{"formula": "tetragonal SnO", "case": "Va_Sn-H_i associate, defect charge of -1", "xc": "r2SCAN meta-GGA", "remark": "such values missed their lab check", "initial-state O 1s binding-energy shift from the perfect crystal (one atom 1.5 Å from the defect's centre) [eV]": 0.47, "initial-state O 1s binding-energy shift from the perfect crystal (one atom 2.3 Å from the defect's centre) [eV]": -0.69, "initial-state O 1s binding-energy shift from the perfect crystal (one atom 2.4 Å from the defect's centre) [eV]": -0.65, "initial-state O 1s binding-energy shift from the perfect crystal (one atom 2.7 Å from the defect's centre) [eV]": -0.75, "initial-state O 1s binding-energy shift from the perfect crystal (mean over 2 atoms 3.8 Å from the defect's centre) [eV]": -0.20, "initial-state O 1s binding-energy shift from the perfect crystal (one atom 4.8 Å from the defect's centre) [eV]": -0.35}
{"formula": "bixbyite In2O3", "sg": "Ia-3", "case": "N on O's site next to a vacancy of O, charge +1", "xc": "r2SCAN meta-GGA", "remark": "such values missed their lab check", "initial-state O 1s binding-energy shift from the perfect crystal (one atom 2.8 Å from the defect's centre, the lower in value of 2 sorts there) [eV]": 0.13, "initial-state O 1s binding-energy shift from the perfect crystal (one atom 2.8 Å from the defect's centre, the higher in value of 2 sorts there) [eV]": 0.71, "initial-state O 1s binding-energy shift from the perfect crystal (one atom 3.0 Å from the defect's centre) [eV]": 0.03, "initial-state O 1s binding-energy shift from the perfect crystal (one atom 3.1 Å from the defect's centre, the lower in value of 2 sorts there) [eV]": 0.15, "initial-state O 1s binding-energy shift from the perfect crystal (one atom 3.1 Å from the defect's centre, the higher in value of 2 sorts there) [eV]": 0.74, "initial-state O 1s binding-energy shift from the perfect crystal (one atom 3.2 Å from the defect's centre) [eV]": 0.64}
{"formula": "HfZrO4", "sg": "Pc", "case": "vacancy of O next to interstitial H, polar orthorhombic phase, Hf and Zr in alternate (001) planes, charge +1, on the O site with 2 Hf at 2.04 to 2.14 Å and 1 Zr at 2.17 Å", "xc": "r2SCAN meta-GGA", "remark": "such values missed their lab check; the H fills the vacancy", "initial-state O 1s binding-energy shift from the perfect crystal (one atom 2.4 Å from the defect's centre) [eV]": 0.32, "initial-state O 1s binding-energy shift from the perfect crystal (one atom 2.6 Å from the defect's centre) [eV]": 0.28, "initial-state O 1s binding-energy shift from the perfect crystal (mean over 3 atoms 2.7 Å from the defect's centre) [eV]": 0.22, "initial-state O 1s binding-energy shift from the perfect crystal (mean over 2 atoms 2.8 Å from the defect's centre) [eV]": 0.19, "initial-state O 1s binding-energy shift from the perfect crystal (one atom 2.9 Å from the defect's centre) [eV]": 0.16, "initial-state O 1s binding-energy shift from the perfect crystal (one atom 3.0 Å from the defect's centre) [eV]": 0.16}
{"formula": "m-ZrO2", "case": "Ge_Zr defect, defect charge of -2", "xc": "r2SCAN meta-GGA", "remark": "such values missed their lab check", "initial-state O 1s binding-energy shift from the perfect crystal (one atom 1.9 Å from the defect's centre) [eV]": -0.21, "initial-state O 1s binding-energy shift from the perfect crystal (one atom 2.0 Å from the defect's centre, the lower in value of 2 sorts there) [eV]": -0.37, "initial-state O 1s binding-energy shift from the perfect crystal (one atom 2.0 Å from the defect's centre, the higher in value of 2 sorts there) [eV]": -0.24, "initial-state O 1s binding-energy shift from the perfect crystal (mean over 2 atoms 2.6 Å from the defect's centre, the lower in value of 2 sorts there) [eV]": -0.81, "initial-state O 1s binding-energy shift from the perfect crystal (one atom 2.6 Å from the defect's centre, the higher in value of 2 sorts there) [eV]": -0.65, "initial-state O 1s binding-energy shift from the perfect crystal (one atom 2.7 Å from the defect's centre) [eV]": -0.82}
{"formula": "α-quartz SiO2", "sg": "No. 154", "case": "Va_Si defect, defect charge of -4", "xc": "r2SCAN meta-GGA", "remark": "such values missed their lab check; an unsure alignment", "initial-state O 1s binding-energy shift from the perfect crystal (one atom 3.5 Å from the defect's centre) [eV]": -4.05, "initial-state O 1s binding-energy shift from the perfect crystal (one atom 4.5 Å from the defect's centre) [eV]": -2.86, "initial-state O 1s binding-energy shift from the perfect crystal (one atom 4.8 Å from the defect's centre, the lower in value of 2 sorts there) [eV]": -5.76, "initial-state O 1s binding-energy shift from the perfect crystal (one atom 4.8 Å from the defect's centre, the higher in value of 2 sorts there) [eV]": -2.57, "initial-state O 1s binding-energy shift from the perfect crystal (one atom 5.7 Å from the defect's centre) [eV]": -3.28, "initial-state O 1s binding-energy shift from the perfect crystal (one atom 5.9 Å from the defect's centre) [eV]": -3.46}
{"formula": "α-quartz GeO2", "case": "Va_Ge-H_i associate, defect charge of -1", "xc": "r2SCAN meta-GGA", "remark": "such values missed their lab check", "initial-state O 1s binding-energy shift from the perfect crystal (one atom 1.0 Å from the defect's centre) [eV]": 0.69, "initial-state O 1s binding-energy shift from the perfect crystal (one atom 1.8 Å from the defect's centre) [eV]": -1.69, "initial-state O 1s binding-energy shift from the perfect crystal (one atom 2.1 Å from the defect's centre) [eV]": 0.93, "initial-state O 1s binding-energy shift from the perfect crystal (one atom 2.3 Å from the defect's centre) [eV]": -2.95, "initial-state Ge 2p binding-energy shift from the perfect crystal (one atom 2.4 Å from the defect's centre) [eV]": -0.33, "initial-state Ge 2p binding-energy shift from the perfect crystal (one atom 3.2 Å from the defect's centre, the lower in value of 2 sorts there) [eV]": -1.60}
{"formula": "InGaZnO4", "sg": "No. 10", "case": "Zn_In defect, row-ordered Ga/Zn, charge state -1, at the In site coordinated by 6 O (2.15–2.21 Å)", "xc": "r2SCAN meta-GGA", "remark": "such values missed their lab check", "initial-state O 1s binding-energy shift from the perfect crystal (mean over 2 atoms 2.1 Å from the defect's centre) [eV]": -0.59, "initial-state O 1s binding-energy shift from the perfect crystal (mean over 4 atoms 2.2 Å from the defect's centre) [eV]": -0.60, "initial-state O 1s binding-energy shift from the perfect crystal (mean over 2 atoms 3.3 Å from the defect's centre) [eV]": -0.28}
{"formula": "baddeleyite-type HfO2", "case": "Si_Hf-Si_Hf associate, defect charge of 0", "xc": "r2SCAN meta-GGA", "remark": "such values missed their lab check", "initial-state O 1s binding-energy shift from the perfect crystal (one atom 4.5 Å from the defect's centre) [eV]": -0.65}
{"formula": "monoclinic Ga2O3", "case": "C_O defect, charge state +4, at the O site coordinated by 3 Ga at 1.84–1.94 Å", "xc": "r2SCAN meta-GGA", "remark": "such values missed their lab check", "initial-state O 1s binding-energy shift from the perfect crystal (one atom 3.7 Å from the defect's centre) [eV]": 1.13, "initial-state O 1s binding-energy shift from the perfect crystal (one atom 3.8 Å from the defect's centre, the lower in value of 2 sorts there) [eV]": 1.20, "initial-state O 1s binding-energy shift from the perfect crystal (one atom 3.8 Å from the defect's centre, the higher in value of 2 sorts there) [eV]": 1.84, "initial-state O 1s binding-energy shift from the perfect crystal (one atom 4.1 Å from the defect's centre) [eV]": 1.25, "initial-state O 1s binding-energy shift from the perfect crystal (one atom 4.3 Å from the defect's centre) [eV]": 1.22}
{"formula": "tetragonal SrTiO3", "sg": "No. 140", "case": "Al_Ti defect, defect charge of -1", "xc": "r2SCAN meta-GGA", "remark": "such values missed their lab check", "initial-state O 1s binding-energy shift from the perfect crystal (mean over 3 atoms 1.9 Å from the defect's centre, the lower in value of 2 sorts there) [eV]": -0.24, "initial-state O 1s binding-energy shift from the perfect crystal (mean over 3 atoms 1.9 Å from the defect's centre, the higher in value of 2 sorts there) [eV]": -0.19, "initial-state O 1s binding-energy shift from the perfect crystal (one atom 4.4 Å from the defect's centre) [eV]": -0.10}
{"formula": "α-Al2O3", "case": "As_Al defect, defect charge of -2", "xc": "r2SCAN meta-GGA", "remark": "such values missed their lab check", "initial-state O 1s binding-energy shift from the perfect crystal (mean over 3 atoms 2.0 Å from the defect's centre) [eV]": -0.81, "initial-state O 1s binding-energy shift from the perfect crystal (mean over 3 atoms 2.8 Å from the defect's centre, the lower in value of 2 sorts there) [eV]": -1.83, "initial-state O 1s binding-energy shift from the perfect crystal (mean over 3 atoms 2.8 Å from the defect's centre, the higher in value of 2 sorts there) [eV]": -0.59, "initial-state O 1s binding-energy shift from the perfect crystal (mean over 3 atoms 4.7 Å from the defect's centre) [eV]": -0.96}
{"formula": "B4 ZnO", "case": "Hg_Zn defect, defect charge of 0", "xc": "r2SCAN meta-GGA", "remark": "such values missed their lab check", "initial-state O 1s binding-energy shift from the perfect crystal (mean over 4 atoms 2.2 Å from the defect's centre) [eV]": 0.03, "initial-state O 1s binding-energy shift from the perfect crystal (one atom 3.2 Å from the defect's centre) [eV]": 0.12, "initial-state O 1s binding-energy shift from the perfect crystal (mean over 6 atoms 3.8 Å from the defect's centre) [eV]": 0.07}